Simulation summary

| Compound | Space group | System | Functional | Remark | Result |
|---|---|---|---|---|---|
| Al | Fm-3m | Rh on Al's site at the intrinsic stacking fault on (111) | r²SCAN (VASP) | this method missed its lab check; the reference site may not be converged | change in fault energy per 1% of sites, estimated for a dilute random solid solution 6.1 mJ/m² |
| rock salt Al0.75Sc0.25N with Zr on 18.8% of the cation sites and compensating vacancies on 6.25% of the cation sites | - | stress-free, one quasi-random Al24Sc12Zr9N48 cell | HSE06 on r²SCAN+rVV10 geometries | not checked against measurements | E_VBM − E_VBM(wurtzite), aligned at the anions 0.19 eV; CBM relative to wurtzite CBM (aligned at the anions) -1.18 eV |